First-principles data

compound, space group, case, functional, remark, result
Ca2Rh2Zn, No. 71, -, HISS, doubtful: it relaxed to a cell whose proportions differ from the given one's by over 8%, DOS near E_F (about ±0.2 eV) 0.211 states/eV per atom
Sc2S, P-3m1, +3.6% uniaxial strain along [1-100], DFT-PBEsol, -, "DOS near E_F (about ±0.2 eV) 0.981 states/eV per atom; mean carrier speed at the Fermi energy 2.222 10⁵ m/s; strain energy 8.470 meV per atom; σ (uniaxial, tension positive) 3.561 GPa"
IrPdO4, No. 65, -, DFT-PBEsol, -, DOS near E_F (about ±0.2 eV) 0.674 states/eV per atom; spin polarization near E_F 6.40 %; largest atomic spin magnetic moment 0.246 Bohr magnetons
Sr2Mg2Au2Si3Ge, C2, -, rev-vdW-DF2, -, DOS near E_F (about ±0.2 eV) 0.258 states/eV per atom
GaAsTe2, R-3m, -, DFT (r2SCAN), -, DOS near E_F (about ±0.2 eV) 0.184 states/eV per atom; mean carrier speed at the Fermi energy 5.463 10⁵ m/s
TbRu2B2, No. 139, -, DFT (r2SCAN), -, DOS near E_F (about ±0.2 eV) 1.216 states/eV per atom; spin polarization near E_F -65.68 %; G_H 52.65 GPa; isotropic Young's modulus in the Voigt–Reuss–Hill (VRH) scheme 138.7 GPa; elastic constant C11 260.1 GPa; elastic constant C12 115.9 GPa
Nb4TaCN4, No. 187, -, HSE12s+SOC, -, DOS near E_F (about ±0.2 eV) 0.224 states/eV per atom
Si5C, P3m1, "+1.6% biaxial strain in the (0001) plane, other dimensions held", r2SCAN+rVV10, -, DOS near E_F (about ±0.2 eV) 0.048 states/eV per atom; strain energy 6.197 meV per atom; average in-plane stress (σ_xx + σ_yy)/2 (tensile > 0) 3.704 GPa
CaAg4P2, No. 65, (001) in-plane biaxial strain of -0.8%, vdW-DF-C09, -, DOS near E_F (about ±0.2 eV) 0.248 states/eV per atom; strain energy 0.918 meV per atom; average in-plane stress (σ_xx + σ_yy)/2 (tensile > 0) -1.089 GPa
TaW5Nb2, No. 139, -, SCAN+rVV10, -, DOS near E_F (about ±0.2 eV) 0.427 states/eV per atom
LaRuCuB2, I-4m2, -, hybrid DFT (HSE06), -, DOS near E_F (about ±0.2 eV) 0.324 states/eV per atom; G_H 78.61 GPa; isotropic Young's modulus in the Voigt–Reuss–Hill (VRH) scheme 196.9 GPa; elastic constant C11 271.6 GPa; elastic constant C12 105.2 GPa; elastic constant C13 74.32 GPa
Cu3AsS4, P-43m, +2.4% biaxial strain in the (001) plane, DFT-PBEsol, -, DOS near E_F (about ±0.2 eV) 0.345 states/eV per atom; strain energy 5.318 meV per atom; average in-plane stress (σ_xx + σ_yy)/2 (tensile > 0) 1.962 GPa
Ru5Ni, No. 187, +3.6% [1-100] uniaxial strain, AM05, -, "DOS near E_F (about ±0.2 eV) 0.957 states/eV per atom; strain energy 22.68 meV per atom; σ (uniaxial, tension positive) 15.56 GPa"
CdCu, No. 123, -, hybrid DFT (HSE06), -, DOS near E_F (about ±0.2 eV) 0.216 states/eV per atom; mean carrier speed at the Fermi energy 16.21 10⁵ m/s
TiTaGaC, No. 164, +3% biaxial (0001) strain at constant perpendicular cell length, r2SCAN+SOC, -, DOS near E_F (about ±0.2 eV) 0.328 states/eV per atom; strain energy 31.26 meV per atom; average in-plane stress (σ_xx + σ_yy)/2 (tensile > 0) 11.25 GPa
Y2SiSe, No. 166, -, DFT-PBEsol, -, DOS near E_F (about ±0.2 eV) 0.264 states/eV per atom; mean carrier speed at the Fermi energy 4.623 10⁵ m/s; G_H 42.02 GPa; isotropic Young's modulus in the Voigt–Reuss–Hill (VRH) scheme 105.8 GPa; elastic constant C11 119.6 GPa; elastic constant C12 44.27 GPa